{"formula": "Hg2CdZnS4", "sg": "P2", "case": "temperature: 300, doping: 19", "xc": "r2SCAN with spin-orbit coupling", "electron inertial (conductivity) effective mass at room temperature for n = 10¹⁹ cm⁻³ [m₀]": 0.15, "doping-optimized n-type power factor at room temperature for a 10 fs scattering time [μW/(cm K²)]": 1.1, "best-axis power factor S²σ at optimal electron doping at room temperature for a relaxation time of 10 fs [μW/(cm K²)]": 1.3, "conductivity effective mass m*c for 10¹⁹ cm⁻³ p-type doping at room temperature [m₀]": 1.21, "maximum p-type power factor at room temperature (τ = 10 fs) [μW/(cm K²)]": 6.8, "p-type PF_max (best axis, 300 K, τ = 10 fs) [μW/(cm K²)]": 9.7}